First-principles data

Compound & Space group & Functional & Formation energy [eV per atom] \\
\hline
FeTaO$_4$ (iron(III) tantalate) & P2/c & r2SCAN+U & -2.57 \\
ErCoB$_4$ & Pbam & r²SCAN & -0.63 \\